Simulation summary

near-interfacial H_i defect in the SiO2-on-4H-SiC(1-100) structure, 1.8 Å into the amorphous SiO2 from interface 2, bonded to 1 O at charge +1, bonded to 1 C at charge -1 by HSE06 (remark: one site in one model; the H stays a proton, with its electrons on the stack's own atoms; this method missed its lab check) → A_iso(C-13) at the site of maximum spin density, q = 0 103.0 MHz